Computed values

r2SCAN+rVV10 gives Bi₄O₇ (Pnma) a static dielectric constant of 42.8.